Relaxed structures from a DFT study of interstitial C near the interface of SiO2 on 4H-SiC(1-100)

They can include metastable forms and reference structures, such as a clean host or a free molecule. Learned potentials proposed many of the starting structures, and made any amorphous part.

A periodic cell (C81H4O69Si112, charge +1, net moment 1 μB), relaxed in r2SCAN:
266
Lattice="12.3112 0 0 0 10.0772 0 -0.1149 0.7693 25.09" pbc="T T T"
Si 4.52 5.272 0.144
C 4.59 7.185 0.12
Si 7.616 5.156 0.156
C 7.752 7.061 0.172
C 1.489 7.173 0.206
H 3.015 10.025 0.158
Si 10.748 5.131 0.319
Si 1.478 5.284 0.285
C 10.739 7.023 0.344
C 6.066 4.57 1.026
Si 6.147 7.763 1.005
Si 12.293 2.642 1.131
Si 6.08 2.688 1.099
Si 3.019 2.779 1.105
C 9.149 4.53 1.102
Si 12.284 7.746 1.144
Si 3.049 7.756 1.101
C 6.13 9.647 1.084
C 9.181 9.643 1.126
C 12.24 9.626 1.147
Si 9.177 2.686 1.19
C 12.299 4.525 1.151
C 3.029 4.672 1.167
Si 9.207 7.746 1.159
C 3.029 9.624 1.182
Si 1.487 0.189 2.024
Si 4.58 0.201 1.99
Si 7.62 0.181 1.984
Si 10.73 0.173 2.02
C 1.519 2.081 2.02
C 4.545 2.099 1.988
C 7.619 2.075 2.03
C 10.736 2.063 2.044
Si 6.097 5.206 2.841
C 6.131 7.104 2.813
Si 3.04 5.249 2.926
Si 9.178 5.192 2.885
Si 12.286 5.184 2.919
C 3.049 7.138 2.899
C 9.205 7.094 2.919
C 12.295 7.086 2.907
C 7.588 9.605 3.717
Si 1.507 2.703 3.804
Si 4.56 2.712 3.78
Si 7.632 2.695 3.794
Si 10.737 2.679 3.808
C 1.508 4.593 3.831
C 4.579 4.603 3.792
C 7.638 4.574 3.77
C 10.725 4.558 3.785
Si 1.511 7.744 3.806
Si 7.642 7.71 3.752
Si 10.761 7.698 3.787
Si 4.598 7.754 3.759
C 1.481 9.633 3.817
C 4.584 9.643 3.786
C 10.753 9.599 3.782
Si 9.142 0.172 4.447
Si 3.038 0.186 4.685
Si 6.111 0.2 4.678
Si 12.261 0.187 4.72
C 9.18 2.038 4.701
C 3.037 2.082 4.695
C 6.103 2.089 4.685
C 12.271 2.079 4.712
C 10.819 7.026 5.549
C 7.641 7.062 5.537
Si 1.514 5.231 5.604
Si 4.583 5.245 5.566
Si 7.639 5.179 5.553
Si 10.773 5.158 5.564
C 1.521 7.128 5.598
C 4.607 7.143 5.558
C 9.192 9.248 5.972
Si 9.249 7.471 6.388
Si -0.008 2.719 6.486
Si 3.041 2.714 6.468
Si 6.087 2.744 6.452
Si 9.203 2.674 6.502
C -0.02 4.59 6.499
C 3.056 4.607 6.489
C 6.104 4.611 6.457
C 9.211 4.58 6.467
Si -0.02 7.729 6.502
Si 3.067 7.748 6.475
Si 6.149 7.751 6.465
C 3.052 9.635 6.473
C 12.264 9.632 6.518
C 6.163 9.656 6.475
C 9.244 10.03 7.026
C 4.58 2.089 7.335
C 1.506 2.081 7.369
C 10.789 2.145 7.438
C 7.606 2.189 7.39
Si 1.527 10.265 7.387
Si 4.584 10.273 7.356
Si 7.524 0.353 7.517
Si 10.929 0.286 7.616
Si 6.125 5.244 8.234
C 6.155 7.138 8.236
C 9.232 7.143 8.235
Si -0.037 5.234 8.288
Si 3.061 5.236 8.282
Si 9.22 5.226 8.271
C -0.025 7.128 8.29
C 3.072 7.132 8.268
Si 1.498 2.711 9.147
Si 4.594 2.723 9.095
C 7.661 4.637 9.115
Si 4.63 7.748 9.147
Si 7.684 7.769 9.142
C 4.607 9.635 9.131
Si 7.655 2.764 9.168
Si 10.767 2.753 9.234
C 1.499 4.601 9.157
C 4.615 4.612 9.17
C 10.738 4.633 9.229
Si 1.528 7.755 9.166
Si 10.755 7.759 9.199
C 1.516 9.644 9.176
C 7.67 9.66 9.206
C 10.817 9.649 9.305
C 3.06 2.064 9.934
C 6.108 2.094 9.988
C 9.2 2.109 10.04
Si 3.074 10.244 10.032
C 0.001 2.117 10.143
Si 6.113 10.287 10.053
Si 9.23 10.303 10.103
Si 0.028 10.288 10.175
Si 1.494 5.251 10.934
Si 7.656 5.268 10.868
C 1.529 7.143 10.944
C 4.676 7.132 10.932
C 7.697 7.165 10.934
Si 4.655 5.238 10.993
Si 10.729 5.281 11.046
C 10.722 7.171 11.007
Si 3.045 2.717 11.638
Si 6.069 2.699 11.747
Si 9.217 2.707 11.828
C 3.044 4.606 11.758
C 9.128 4.584 11.795
Si 3.123 7.715 11.79
Si -0.015 7.781 11.837
Si 6.184 7.818 11.844
C 3.086 9.587 11.817
C 6.139 9.692 11.803
C 6.215 4.574 11.873
C -0.034 4.669 11.944
Si 9.187 7.841 11.893
C 0.009 9.642 11.947
C 9.229 9.718 11.877
Si -0.001 2.777 11.963
C 4.521 2.107 12.618
C 1.624 2.069 12.68
C 7.609 2.134 12.658
C 10.744 2.108 12.745
Si 1.591 10.24 12.739
Si 4.595 10.293 12.694
Si 7.653 10.344 12.717
Si 10.774 10.311 12.836
O 8.701 4.965 13.165
O 3.3 6.942 13.24
O 12.242 7.117 13.332
Si 7.157 4.473 13.549
Si 3.003 5.353 13.472
O 6.399 7.491 13.463
O 8.984 7.571 13.518
Si 0.089 5.52 13.638
H 10.674 2.503 13.769
O 7.309 2.858 13.905
O 2.131 2.551 13.976
H 4.625 9.835 14.096
Si 3.776 2.792 14.158
O 1.574 5.268 14.21
O 7.609 9.718 14.221
O 4.019 4.42 14.341
O 1.76 9.744 14.265
Si 7.663 8.085 14.357
O 10.82 9.838 14.398
O 11.38 5.085 14.805
O 6.65 5.141 14.889
O 4.216 2.079 15.51
O 2.808 7.746 15.748
Si 1.772 9.001 15.7
O 7.657 7.788 15.942
Si 11.192 9.398 15.922
O 0.244 8.512 15.966
O 11.023 3.082 16.444
Si 11.332 4.672 16.372
Si 6.112 5.166 16.415
O 5.082 6.416 16.481
O 9.96 8.648 16.612
O 11.516 0.598 16.834
O 2.277 10.09 16.798
Si 4.203 2.837 16.945
Si 3.992 7.532 16.851
O 5.489 3.786 16.982
O 2.956 3.857 17.087
O 0.45 4.925 17.128
O 10.122 5.442 17.093
O 4.628 9.03 17.123
O 7.424 5.264 17.3
Si 8.509 8.332 17.254
Si 11.697 2.03 17.476
O 0.937 2.418 17.71
Si 1.532 3.922 17.829
Si 3.591 10.148 17.762
O 4.172 1.574 17.964
Si 8.808 5.523 18.036
O 7.767 9.623 17.951
O 3.235 7.104 18.222
O 8.686 7.134 18.367
O 11.025 2.158 18.933
O 8.912 4.352 19.171
O 3.193 9.587 19.231
O 1.804 4.327 19.366
Si 8.015 10.193 19.485
Si 3.328 8 19.572
O 9.592 9.785 19.593
O 7.887 1.773 19.772
O 4.815 7.745 20.144
Si 8.563 3.225 20.319
O 11.688 8.135 20.316
Si 11.279 2.144 20.533
O 2.08 7.58 20.481
O 7.014 9.301 20.46
Si 10.674 9.358 20.711
Si 1.197 4.321 20.86
O 0.199 3.061 21.021
Si 6.116 8.047 21.048
O 11.544 10.696 21.024
O 9.899 2.755 21.116
O 0.372 5.713 21.054
Si 0.595 7.32 21.052
O 6.945 6.657 21.214
O 7.777 4.152 21.435
O 2.437 4.125 21.924
O 9.672 8.961 21.913
Si 7.799 5.625 22.139
O 9.24 6.403 22.343
O 5.503 8.312 22.52
O 0.586 7.881 22.558
Si 9.372 7.879 23.037
O 2.924 8.934 23.067
Si 2.738 4.489 23.465
Si 1.396 8.776 23.605
Si 4.46 8.915 23.568
O 0.774 10.298 23.648
O 4.088 5.4 23.733
O 7.298 5.455 23.69
O 4.934 10.492 23.668
O 7.626 0.904 23.811
O 10.492 0.87 23.848
O 1.453 5.405 23.883
O 7.998 8.24 23.878
H 10.696 5.475 24.003
O 10.646 8.122 24.021
Si 11.985 1.032 24.516
Si 6.137 1.116 24.485
Si 9.059 1.199 24.542
O 2.849 3.248 24.554
O -0.094 2.649 24.743
O 5.933 2.724 24.71
O 9.072 2.818 24.78

A periodic cell (C81H4O69Si112, net moment 2 μB), relaxed in r2SCAN:
266
Lattice="12.3112 0 0 0 10.0772 0 -0.1149 0.7693 25.09" pbc="T T T"
Si 7.628 5.139 0.139
Si 4.526 5.254 0.134
C 7.765 7.049 0.133
C 4.579 7.168 0.085
C 1.494 7.168 0.219
H 3.035 10.019 0.165
Si 10.764 5.113 0.306
Si 1.482 5.276 0.3
C 10.763 7.008 0.296
Si 6.138 7.746 0.949
C 6.075 4.543 0.999
Si 6.096 2.66 1.099
Si 3.028 2.768 1.114
C 9.162 4.509 1.073
Si 3.059 7.747 1.109
Si 9.243 7.734 1.098
C 6.159 9.625 1.121
C 9.202 9.624 1.145
Si 12.297 2.637 1.153
Si 9.189 2.666 1.19
C 12.304 4.523 1.166
C 3.04 4.663 1.17
Si 12.281 7.742 1.163
C 3.044 9.616 1.188
C 12.236 9.623 1.183
Si 7.665 0.145 2.048
Si 1.501 0.183 2.036
Si 4.598 0.185 2.007
C 7.636 2.018 2.011
C 1.53 2.077 2.029
C 4.557 2.087 1.993
Si 10.723 0.168 2.083
C 10.741 2.066 2.063
C 6.108 7.083 2.709
Si 6.112 5.174 2.816
C 9.256 7.077 2.825
Si 3.052 5.243 2.936
Si 9.187 5.171 2.861
Si 12.283 5.194 2.94
C 3.061 7.131 2.911
C 12.286 7.095 2.936
Si 7.657 7.699 3.535
C 7.648 4.453 3.674
Si 7.654 2.618 3.767
Si 1.516 2.705 3.815
Si 4.58 2.701 3.792
Si 10.737 2.694 3.83
C 1.515 4.596 3.837
C 4.597 4.599 3.795
C 10.724 4.588 3.809
Si 1.517 7.746 3.816
Si 4.626 7.741 3.763
Si 10.733 7.723 3.822
C 1.503 9.634 3.82
C 4.599 9.627 3.795
C 7.669 9.572 3.833
C 10.738 9.608 3.847
Si 3.052 0.185 4.699
Si 6.12 0.16 4.712
Si 9.212 0.154 4.741
Si 12.281 0.186 4.724
C 3.05 2.084 4.702
C 6.118 2.054 4.686
C 9.197 2.053 4.712
C 12.281 2.086 4.714
C 7.624 6.736 5.028
Si 7.652 5.012 5.458
Si 1.508 5.24 5.613
Si 4.613 5.241 5.579
Si 10.717 5.24 5.594
C 1.516 7.135 5.608
C 4.633 7.147 5.589
C 10.726 7.139 5.628
C 7.692 7.454 6.184
Si -0.029 2.734 6.489
Si 3.041 2.731 6.475
Si 6.118 2.692 6.467
Si 9.217 2.699 6.499
C 3.059 4.622 6.492
C 6.125 4.577 6.464
C 9.197 4.589 6.476
C 12.266 4.623 6.496
Si -0.023 7.759 6.512
Si 3.061 7.759 6.49
C -0.024 9.649 6.509
C 3.046 9.648 6.489
C 6.093 9.716 6.526
C 9.262 9.72 6.554
Si 6.023 7.863 6.664
Si 9.343 7.866 6.69
C 4.571 2.113 7.35
Si 4.558 0.236 7.389
Si 10.787 0.248 7.433
C 1.499 2.104 7.368
C 7.665 2.101 7.372
C 10.77 2.129 7.419
Si 1.51 10.284 7.387
Si 7.676 10.296 7.401
Si 6.126 5.246 8.241
Si 3.057 5.244 8.29
Si 12.263 5.248 8.291
Si 9.208 5.254 8.27
C -0.032 7.142 8.308
C 3.06 7.14 8.288
C 6.096 7.136 8.369
C 9.267 7.145 8.4
Si 1.489 2.723 9.144
Si 4.589 2.735 9.102
Si 7.666 2.736 9.138
C 7.658 4.626 9.113
Si 10.759 2.746 9.209
C 1.492 4.612 9.161
C 4.609 4.618 9.182
C 10.73 4.631 9.226
Si 1.516 7.768 9.174
Si 4.587 7.756 9.222
Si 7.678 7.768 9.21
C 4.585 9.644 9.155
C 1.504 9.656 9.175
C 7.682 9.653 9.17
C 10.772 9.668 9.21
Si 10.771 7.775 9.269
C 3.05 2.073 9.937
C 6.11 2.095 9.975
C 9.2 2.105 10.039
Si 3.055 10.255 10.041
Si 6.126 10.287 10.02
C -0.009 2.126 10.134
Si -0.014 10.3 10.116
Si 9.222 10.298 10.072
Si 1.486 5.259 10.935
Si 7.649 5.259 10.867
Si 4.646 5.243 11.006
Si 10.724 5.283 11.043
C 4.646 7.136 10.994
C 1.52 7.151 10.955
C 7.681 7.155 10.988
C 10.733 7.175 11.064
Si 3.036 2.723 11.635
Si 6.069 2.697 11.731
Si 9.212 2.708 11.814
C 3.033 4.609 11.768
C 9.124 4.584 11.793
Si 3.097 7.719 11.825
C 3.069 9.592 11.828
C 6.138 9.696 11.789
C 6.208 4.57 11.877
C -0.04 4.674 11.948
Si -0.013 7.788 11.861
Si 6.168 7.822 11.871
Si 9.181 7.838 11.919
C -0.013 9.652 11.913
C 9.222 9.716 11.865
Si -0.011 2.78 11.953
C 4.518 2.11 12.609
C 1.614 2.074 12.676
C 7.606 2.136 12.65
C 10.737 2.111 12.739
Si 1.568 10.251 12.72
Si 4.591 10.298 12.679
Si 7.649 10.348 12.701
Si 10.763 10.315 12.815
O 8.699 4.966 13.166
O 3.247 6.941 13.278
O -0.023 7.128 13.363
Si 7.157 4.468 13.542
Si 2.984 5.343 13.482
O 6.372 7.516 13.499
O 8.973 7.584 13.549
Si 0.089 5.522 13.64
H 10.664 2.503 13.764
O 7.311 2.855 13.904
O 2.132 2.537 13.978
Si 3.776 2.788 14.147
H 4.628 9.844 14.084
O 1.561 5.226 14.23
O 7.607 9.739 14.218
O 4.014 4.416 14.345
O 1.713 9.75 14.253
Si 7.648 8.109 14.368
O 10.818 9.839 14.383
O 11.367 5.104 14.806
O 6.656 5.136 14.889
O 4.218 2.082 15.506
O 2.788 7.762 15.747
Si 1.751 9.016 15.687
Si 11.179 9.411 15.908
O 7.636 7.81 15.955
O 0.23 8.526 15.983
O 11.005 3.102 16.448
Si 11.319 4.69 16.369
Si 6.103 5.176 16.404
O 5.071 6.427 16.458
O 9.949 8.661 16.607
O 11.493 0.617 16.819
Si 3.984 7.543 16.832
O 2.269 10.109 16.781
Si 4.194 2.847 16.934
O 5.477 3.801 16.983
O 2.943 3.863 17.078
O 0.435 4.936 17.136
O 10.108 5.463 17.087
O 4.619 9.043 17.106
O 7.404 5.285 17.309
Si 8.502 8.346 17.254
Si 11.682 2.043 17.468
O 0.924 2.427 17.702
Si 3.582 10.16 17.744
Si 1.522 3.93 17.824
O 4.161 1.586 17.957
Si 8.796 5.538 18.032
O 7.765 9.638 17.953
O 3.241 7.108 18.21
O 8.681 7.148 18.369
O 11.019 2.167 18.929
O 8.912 4.359 19.158
O 3.188 9.593 19.213
O 1.807 4.327 19.362
Si 8.026 10.201 19.484
Si 3.343 8.008 19.556
O 9.607 9.797 19.579
O 7.891 1.779 19.762
O 4.839 7.764 20.108
Si 8.563 3.232 20.307
O 11.722 8.155 20.297
Si 11.276 2.155 20.529
O 2.11 7.577 20.478
O 7.031 9.31 20.463
Si 10.692 9.364 20.695
Si 1.2 4.329 20.858
O 0.193 3.076 21.012
O 0.384 5.727 21.043
Si 0.62 7.332 21.047
Si 6.126 8.055 21.038
O 11.549 10.708 21.018
O 9.896 2.766 21.11
O 6.951 6.663 21.201
O 7.762 4.152 21.411
O 2.429 4.121 21.926
O 9.689 8.94 21.881
Si 7.805 5.624 22.122
O 9.259 6.379 22.3
O 0.611 7.89 22.549
O 5.488 8.316 22.496
Si 9.405 7.851 23.004
O 2.918 8.963 23.061
Si 2.732 4.48 23.473
Si 1.399 8.78 23.621
Si 4.453 8.909 23.561
O 4.086 5.385 23.721
O 7.31 5.446 23.667
O 0.77 10.295 23.674
O 4.958 10.471 23.698
O 7.644 0.873 23.833
O 8.027 8.209 23.834
O 10.499 0.837 23.866
O 1.452 5.401 23.892
H 10.736 5.448 23.993
O 10.695 8.081 23.968
Si 6.162 1.094 24.519
Si 11.982 1.022 24.554
Si 9.072 1.181 24.569
O 2.847 3.24 24.558
O 5.941 2.701 24.707
O -0.098 2.641 24.761
O 9.095 2.802 24.776

A periodic cell (C81H4O69Si112, charge -1, net moment 1 μB), relaxed in r2SCAN:
266
Lattice="12.3112 0 0 0 10.0772 0 -0.1149 0.7693 25.09" pbc="T T T"
Si 4.526 5.284 0.146
C 7.752 7.083 0.142
C 4.561 7.202 0.066
Si 7.622 5.173 0.166
C 1.479 7.193 0.215
H 3.027 10.043 0.166
Si 10.75 5.148 0.336
Si 1.476 5.3 0.303
C 10.744 7.04 0.334
Si 6.119 7.785 0.935
C 6.072 4.583 1.022
Si 6.092 2.706 1.111
Si 3.026 2.789 1.12
C 9.155 4.551 1.105
Si 3.047 7.769 1.108
Si 9.216 7.765 1.146
C 6.155 9.669 1.112
C 9.192 9.662 1.15
Si 9.181 2.709 1.208
Si 12.291 2.659 1.159
C 12.3 4.545 1.167
C 3.034 4.686 1.169
Si 12.272 7.766 1.175
C 3.037 9.638 1.187
C 12.229 9.646 1.185
Si 1.496 0.201 2.04
Si 4.593 0.208 2.009
Si 7.658 0.213 2.045
C 1.526 2.095 2.029
C 4.553 2.11 1.993
C 7.628 2.092 2.032
Si 10.716 0.192 2.09
C 10.738 2.09 2.067
C 6.073 7.132 2.663
Si 6.128 5.236 2.863
Si 9.171 5.21 2.909
Si 12.282 5.209 2.948
Si 3.051 5.259 2.941
C 3.042 7.146 2.901
C 9.207 7.116 2.893
C 12.273 7.11 2.938
Si 7.579 7.792 3.553
Si 1.515 2.714 3.82
Si 4.582 2.72 3.795
Si 7.659 2.697 3.809
Si 10.736 2.711 3.837
C 1.515 4.604 3.838
C 4.595 4.615 3.795
C 7.663 4.557 3.777
C 10.73 4.603 3.811
Si 4.608 7.746 3.765
Si 10.724 7.736 3.839
Si 1.506 7.751 3.82
C 1.5 9.641 3.82
C 4.597 9.639 3.792
C 10.737 9.622 3.847
C 7.671 9.651 3.797
Si 3.054 0.186 4.697
Si 6.13 0.173 4.697
Si 9.207 0.171 4.729
Si 12.28 0.19 4.726
C 3.05 2.086 4.698
C 6.118 2.072 4.686
C 9.202 2.066 4.713
C 12.282 2.09 4.714
C 7.14 6.946 5.021
Si 1.507 5.23 5.621
Si 4.595 5.238 5.582
Si 7.588 5.23 5.614
Si 10.724 5.224 5.605
C 1.5 7.125 5.608
C 4.536 7.128 5.587
C 10.758 7.123 5.624
C 7.841 6.979 6.272
Si -0.031 2.719 6.494
Si 3.049 2.708 6.476
Si 6.121 2.695 6.463
Si 9.22 2.701 6.492
C 3.05 4.597 6.498
C 6.082 4.559 6.491
C 9.217 4.566 6.476
C 12.271 4.606 6.504
Si -0.021 7.746 6.511
Si 3.033 7.747 6.492
Si 6.099 7.718 6.516
C -0.021 9.637 6.507
C 3.046 9.635 6.484
C 6.148 9.611 6.475
C 9.249 9.665 6.525
Si 9.347 7.8 6.671
C 4.589 2.062 7.336
C 1.501 2.087 7.369
C 7.669 2.073 7.358
C 10.767 2.097 7.416
Si 4.598 10.247 7.357
Si 1.514 10.271 7.384
Si 7.682 10.254 7.377
Si 10.776 10.291 7.419
Si 6.124 5.233 8.239
Si 3.059 5.225 8.288
Si 9.215 5.246 8.253
Si 12.265 5.231 8.294
C -0.024 7.126 8.312
C 3.055 7.122 8.289
C 6.097 7.118 8.321
C 9.297 7.135 8.415
Si 1.494 2.706 9.14
Si 4.598 2.705 9.086
Si 7.671 2.715 9.12
C 7.663 4.605 9.102
C 4.596 9.62 9.139
Si 10.761 2.725 9.2
C 1.495 4.594 9.165
C 4.608 4.592 9.185
C 10.735 4.611 9.229
Si 1.521 7.748 9.172
Si 4.6 7.736 9.187
Si 7.682 7.743 9.172
C 1.508 9.636 9.171
C 7.688 9.632 9.158
C 10.778 9.649 9.207
Si 10.781 7.759 9.274
C 3.057 2.051 9.93
C 6.118 2.072 9.967
C 9.202 2.084 10.033
Si 3.066 10.234 10.022
Si 6.136 10.264 10.002
C -0.003 2.107 10.131
Si -0.01 10.284 10.106
Si 9.224 10.277 10.059
Si 7.656 5.24 10.85
Si 1.491 5.241 10.932
Si 4.649 5.221 10.993
Si 10.73 5.263 11.037
C 1.525 7.132 10.957
C 4.655 7.115 10.974
C 7.685 7.136 10.97
C 10.744 7.156 11.072
Si 3.042 2.704 11.624
Si 6.077 2.679 11.716
Si 9.216 2.691 11.801
C 3.038 4.589 11.768
C 9.129 4.567 11.787
Si 3.109 7.698 11.81
C 3.078 9.572 11.816
C 6.144 9.677 11.777
Si -0.005 2.762 11.945
C 6.214 4.551 11.869
Si -0.005 7.77 11.861
Si 6.175 7.801 11.851
Si 9.183 7.817 11.904
C -0.008 9.634 11.909
C 9.227 9.696 11.857
C -0.035 4.656 11.952
C 4.526 2.092 12.601
C 7.611 2.119 12.642
C 1.621 2.055 12.668
C 10.74 2.094 12.731
Si 1.576 10.233 12.704
Si 4.599 10.279 12.664
Si 7.653 10.331 12.686
Si 10.767 10.299 12.803
O 8.704 4.947 13.163
O 3.261 6.923 13.269
O -0.007 7.115 13.37
Si 7.16 4.45 13.527
Si 2.993 5.326 13.474
O 6.375 7.502 13.488
O 8.974 7.569 13.542
Si 0.101 5.507 13.636
H 10.664 2.486 13.755
O 7.315 2.838 13.898
O 2.139 2.515 13.973
Si 3.783 2.771 14.134
H 4.634 9.828 14.071
O 1.572 5.212 14.233
O 1.72 9.735 14.242
O 7.609 9.727 14.208
O 4.02 4.399 14.344
Si 7.649 8.097 14.353
O 10.823 9.832 14.38
O 11.379 5.1 14.811
O 6.661 5.12 14.879
O 4.22 2.071 15.501
O 2.79 7.751 15.746
Si 1.756 9.008 15.676
O 7.639 7.811 15.948
Si 11.182 9.41 15.903
O 0.235 8.526 15.986
Si 11.327 4.689 16.37
Si 6.109 5.165 16.39
O 11.011 3.101 16.452
O 5.074 6.416 16.455
O 9.954 8.662 16.609
O 11.495 0.615 16.821
Si 3.987 7.533 16.828
O 2.277 10.103 16.769
Si 4.199 2.84 16.925
O 5.483 3.793 16.978
O 2.949 3.856 17.084
O 0.441 4.932 17.144
O 10.116 5.462 17.093
O 4.625 9.032 17.1
Si 8.502 8.35 17.245
O 7.41 5.278 17.297
Si 11.687 2.041 17.471
O 0.929 2.423 17.709
Si 3.588 10.153 17.733
Si 1.529 3.926 17.831
O 4.17 1.578 17.95
Si 8.797 5.54 18.027
O 7.773 9.645 17.952
O 3.244 7.102 18.208
O 8.676 7.15 18.361
O 11.023 2.172 18.931
O 8.908 4.366 19.159
O 3.191 9.59 19.203
O 1.813 4.328 19.367
Si 8.03 10.209 19.486
Si 3.348 8.006 19.552
O 9.609 9.805 19.586
O 7.895 1.789 19.768
O 4.847 7.763 20.096
Si 8.563 3.246 20.317
O 11.726 8.166 20.291
Si 11.28 2.165 20.532
O 2.113 7.584 20.478
O 7.031 9.318 20.458
Si 10.696 9.373 20.702
Si 1.206 4.342 20.865
O 0.196 3.088 21.013
O 0.387 5.74 21.039
Si 0.621 7.346 21.049
Si 6.122 8.068 21.043
O 11.555 10.718 21.016
O 9.901 2.779 21.111
O 6.945 6.678 21.221
O 7.773 4.174 21.422
O 2.433 4.142 21.933
O 9.701 8.956 21.892
Si 7.809 5.646 22.145
O 9.26 6.409 22.307
O 0.6 7.912 22.546
O 5.464 8.355 22.481
Si 9.401 7.878 23.027
O 2.899 9.006 23.049
Si 2.735 4.505 23.485
Si 1.385 8.806 23.624
Si 4.434 8.948 23.556
O 4.091 5.405 23.728
O 7.32 5.469 23.687
O 0.748 10.318 23.668
O 4.954 10.508 23.688
O 7.637 0.915 23.832
O 8.017 8.233 23.838
O 10.487 0.877 23.865
O 1.453 5.429 23.888
H 10.709 5.495 24.017
O 10.675 8.12 24.003
Si 6.153 1.137 24.52
Si 11.97 1.048 24.56
Si 9.063 1.218 24.579
O 2.842 3.26 24.56
O 5.94 2.745 24.712
O -0.103 2.665 24.762
O 9.085 2.839 24.792
